With r2SCAN+U, with HSE06's ε∞, we obtain for Ca2Mo3O8 [P-1] a highest vibration at Γ, with the longitudinal shift of 739 cm⁻¹ and a largest principal refractive index of 2.32. With r2SCAN+U, with HSE06's ε∞, we obtain for double perovskite Lu2NiMnO6 a highest vibration at Γ, with the longitudinal shift of 695 cm⁻¹ and a largest principal refractive index of 2.33. With r2SCAN, with HSE06's ε∞, we obtain for NiWO4 [P2/c] a highest vibration at Γ, with the longitudinal shift of 895 cm⁻¹ and a largest principal refractive index of 2.32. With r2SCAN, with HSE06's ε∞, we obtain for Sr2MnHfO6 [I4/m] a highest vibration at Γ, with the longitudinal shift of 828 cm⁻¹ and a static birefringence of 0.21. With r2SCAN+U, with HSE06's ε∞, we obtain for Al2VO5 [Cmcm] a highest vibration at Γ, with the longitudinal shift of 944 cm⁻¹. Calculations on MgV2O5 [Cmcm] with r2SCAN+U, with HSE06's ε∞ yield a highest vibration at Γ, with the longitudinal shift of 1091 cm⁻¹ and a static birefringence of 0.53. With r2SCAN+U, with HSE06's ε∞, we obtain for HfVO4 [P2/c] a highest vibration at Γ, with the longitudinal shift of 849 cm⁻¹ and a largest principal refractive index of 2.41. With r2SCAN, with HSE06's ε∞, we obtain for SrGd2O4 [Pnma] a highest vibration at Γ, with the longitudinal shift of 612 cm⁻¹ and a static birefringence of 0.92.